lanthanum sulfobromide (space group Pnma, #62); hybrid DFT (HSE06); theoretical electronic band gap: 3.65 eV
HLiRh (space group P4/mmm, #123); DFT (r2SCAN); theoretical electronic band gap: 0.00 eV
strontium tellurite (space group R3c, #161); DD-r²SCANH with spin-orbit coupling; DD-r2SCANH minimum direct gap minus fundamental gap: 0.00 eV
Cl₃GaMg (space group Pm3̄m, #221); r²SCAN+rVV10; volume: 23.5 Å3/atom
triclinic hilgardite (Ca₂B₅O₉Cl·H₂O) (space group P1, #1); crystal optics for second-harmonic generation (r²SCAN's bands, shifted to HSE06's gap); shortest wavelength generated by phase-matched frequency doubling: 284 nm; refractive-index anisotropy at 1064 nm: 0.042; walk-off angle along the optimal phase-matching direction at 1064 nm: 1.2 deg
HfMo2O8 (space group P-3m1); r²SCAN, of the electrons alone, at long wavelengths; n: 1.878; n_max − n_min: 0.119
B₃Ca₃O₉Y (space group Cm, #8); DFT (PBEsol); D_calc: 3.32 g/cc
Sc3GaO (space group Pm-3m); isotropic Eliashberg theory in PBEsol; Tc (isotropic Migdal–Eliashberg): 0.0 K